H-transfer step from adsorbed CH2C(C)CC(CH)CH2 to the Ru(10-15) surface, CH2C(C)CC(CH)CH2* → CH2C(C)CC(CH)CH* + H*; RPBE//rev-vdW-DF2; Ea from the adsorbed reactant: 1.10 eV
N-transfer step from adsorbed N2O to the Rh(111) surface, N2O* → NO* + N*; rev-vdW-DF2 (remark: this method missed its lab check); Ea from the adsorbed reactant: 0.20 eV; transition-state level on the energy profile, with the gas-phase reactant as zero: -0.40 eV
the reaction Ti(HCl)NCl3* → TiNCl3* + HCl* on N/Ti-terminated TiN(100); rev-vdW-DF2 (remark: this method missed its lab check; freeing the products takes more than this barrier; only an estimate, as no saddle converged; a reactant or product has no intact minimum); Ea from the adsorbed reactant: 0.20 eV
reaction SiCl2SiCl3* → SiCl3* + SiCl2* on Si-terminated C54-TiSi2(111) precovered with 8.8 Si per nm², in-plane cell area 1.36 nm²; optB88-vdW//rev-vdW-DF2 (remark: the same calculation in rev-vdW-DF2 missed its lab check on clean surfaces' barriers; the barrier may be too high, as the path starts above the reactants' lowest state); Ea from the adsorbed reactant: 1.08 eV; ETS − E(separately adsorbed products): 1.28 eV; transition-state energy relative to that on the clean surface, both referenced to the gas phase: 0.67 eV
reaction Mo(N(CH3)2)3* → Mo(N(CH3)2)2* + N(CH3)2* on Mo/N-terminated β-Mo2N(001); r2SCAN+rVV10//rev-vdW-DF2 (remark: the same calculation in rev-vdW-DF2 missed its lab check; the program warned about an electronic state); Ea from the adsorbed reactant: 0.90 eV
elementary step CCHCHCHC* → CCHCHCC* + H* at the Al/Rh-terminated (110) surface of RhAl; optB88-vdW//rev-vdW-DF2 (remark: the same calculation in rev-vdW-DF2 missed its lab check); Ea from the adsorbed reactant: 1.79 eV
dissociation of adsorbed cyclo[CH2CH2CH2CH2CHCH] into cyclo[CH2CH2CH2CHCHCH]* and H* on Mo(321); RPBE//rev-vdW-DF2; Ea from the adsorbed reactant: 0.26 eV; transition-state level on the energy profile, with the gas-phase reactant as zero: -0.38 eV
SiH2Cl2* → SiHCl2* + H* on Si-precovered Ni/Si-terminated NiSi(111) (2.6 Si/nm²), in-plane cell area 1.16 nm²; optB88-vdW//rev-vdW-DF2 (remark: the same calculation in rev-vdW-DF2 missed its lab check on clean surfaces' barriers); Ea from the adsorbed reactant: 0.40 eV; ETS − E(separately adsorbed products): 1.06 eV; transition-state level on the energy profile, with the gas-phase reactant as zero: -0.09 eV
reaction Rh(acac)* → Rh(CH3C(O)CHC(CH2)O)* + H* on Si-terminated MnP-type RhSi(011) (axes b < a < c), acac: acetylacetonate; rev-vdW-DF2 (remark: this method missed its lab check; the barrier may be too low, as DFT didn't follow the whole path; the top lies below the separated reactants or products); Ea from the adsorbed reactant: 0.48 eV
the reaction WOCl* → WCl* + O* on Si-terminated tetragonal WSi2(112); r2SCAN+rVV10//rev-vdW-DF2 (remark: the same calculation in rev-vdW-DF2 missed its lab check; a much lower path may exist); Ea from the adsorbed reactant: 1.45 eV
the reaction Al(CH3)2Cl* → Al(CH3)Cl* + CH3* on Al-terminated θ-CuAl2(001) precovered with 15.7 Al per nm², 1.46 nm² cell; optB88-vdW//rev-vdW-DF2 (remark: the same calculation in rev-vdW-DF2 missed its lab check on clean surfaces' barriers); Ea from the adsorbed reactant: 0.25 eV; transition-state level on the energy profile, with the gas-phase reactant as zero: -0.99 eV; transition-state energy relative to that on the clean surface, both referenced to the gas phase: 0.00 eV
H-transfer step from adsorbed CH3CH2CH2CH to the Co(0001) surface, CH3CH2CH2CH* → CH3CH2CH2C* + H*; optB88-vdW//rev-vdW-DF2 (remark: the same calculation in rev-vdW-DF2 missed its lab check); Ea from the adsorbed reactant: 0.13 eV